Calculated properties

Calculations on Zr₄Zn₂O (space group No. 227) with r²SCAN yield a width of the hyperbolic range of photon energy of 0.00 eV, a chroma C* of 3, a lightness L* of 76, a redness a* of 0.00, a yellowness b* of -3 and a least plasma energy over polarisations of 1.57 eV.
With r²SCAN, we obtain for Ni₂MnAl (space group No. 225) a width of the hyperbolic range of photon energy of 0.00 eV, a chroma C* of 6, a lightness L* of 73.3, a redness a* of -4, a yellowness b* of 4 and a least plasma energy over polarisations of 6.84 eV.
With r2SCAN+rVV10, we obtain for Ti2VMo2 (space group I4/mmm) a width of the hyperbolic range of photon energy of 0.00 eV, a chroma C* of 4, a lightness L* of 81, a redness a* of 1, a yellowness b* of 4 and a least plasma energy over polarisations of 3.04 eV.
With r²SCAN, we obtain for Ti₃MoAl₂ (space group No. 164) a width of the hyperbolic range of photon energy of 0.00 eV, a chroma C* of 1, a lightness L* of 80.8, a redness a* of -1, a yellowness b* of 0.0 and a least plasma energy over polarisations of 1.70 eV.
Calculations on Ta₃WTe₂S₆ (space group No. 44) with r²SCAN yield a width of the hyperbolic range of photon energy of 0.47 eV, a lightness L* of 63, a redness a* of -1, a yellowness b* of -3, a least plasma energy over polarisations of 0.51 eV and a ratio of the second-greatest to the greatest of the three principal plasma energies of 0.75.
With r2SCAN+rVV10, we obtain for Ti₄CN (space group No. 74) a width of the hyperbolic range of photon energy of 0.00 eV, a chroma C* of 14, a lightness L* of 78, a redness a* of -2, a yellowness b* of 14 and a least plasma energy over polarisations of 2.81 eV.
With r²SCAN, we obtain for MnCoGa (space group No. 107) a width of the hyperbolic range of photon energy of 0.00 eV, a chroma C* of 5, a lightness L* of 73, a redness a* of -3, a yellowness b* of -4 and a least plasma energy over polarisations of 5.74 eV.
Calculations on Ca3Ni4Sn4 (space group I-43m) with r²SCAN yield a width of the hyperbolic range of photon energy of 0.00 eV, a chroma C* of 3, a lightness L* of 74, a redness a* of 2, a yellowness b* of -1 and a least plasma energy over polarisations of 2.70 eV.
Calculations on MgSnBi2 (space group I-42d) with r2SCAN+rVV10 yield a width of the hyperbolic range of photon energy of 0.00 eV, a chroma C* of 5, a lightness L* of 68, a redness a* of -1, a yellowness b* of -5 and a share of sunlight that a flat surface absorbs of 58 %.
With r²SCAN, we obtain for Li₈Pr₇Ge₁₀ (space group No. 65) a width of the hyperbolic range of photon energy of 0.00 eV, a chroma C* of 1, a lightness L* of 74, a redness a* of 0.00, a yellowness b* of 1 and a least plasma energy over polarisations of 1.16 eV.
Calculations on YTh₃ (space group No. 221) with r2SCAN+rVV10 yield a width of the hyperbolic range of photon energy of 0.00 eV, a chroma C* of 4, a lightness L* of 89, a redness a* of -4, a yellowness b* of -1 and a least plasma energy over polarisations of 4.97 eV.
Calculations on rock-salt PaAs with r²SCAN yield a width of the hyperbolic range of photon energy of 0.00 eV, a chroma C* of 17, a lightness L* of 59.4, a redness a* of 4, a yellowness b* of -16 and a least plasma energy over polarisations of 2.61 eV.